[r2SCAN] ZnGeO3 (Amm2, orthorhombic): electron polaron coupling constant α = 1.47, stabilisation energy of the electron polaron = 96 meV, conduction-band polaron mass = 0.44 mₑ, hole polaron coupling constant (Froehlich alpha) = 4.37, polaronic binding energy of a hole = 283 meV, mean longitudinal optical phonon energy = 64 meV
[r2SCAN+rVV10 and r2SCAN] BaGaAlSe4 (P4/nbm, tetragonal): electron polaron coupling constant α = 1.08, stabilisation energy of the electron polaron = 27 meV, conduction-band polaron mass = 0.40 mₑ, hole polaron coupling constant (Froehlich alpha) = 1.97, polaronic binding energy of a hole = 50 meV, polaronic hole mass = 1.5 mₑ
[r2SCAN+rVV10 and r2SCAN] ZnIn2Te2S2 (P1, triclinic): electron polaron coupling constant α = 0.406, stabilisation energy of the electron polaron = 11 meV, conduction-band polaron mass = 0.17 mₑ, hole polaron coupling constant (Froehlich alpha) = 0.821, polaronic binding energy of a hole = 23 meV, mean longitudinal optical phonon energy = 28 meV
[r2SCAN] Ba8In8O19 (Cm, monoclinic): electron polaron coupling constant α = 2.05, stabilisation energy of the electron polaron = 105 meV, conduction-band polaron mass = 0.79 mₑ, mean longitudinal optical phonon energy = 50 meV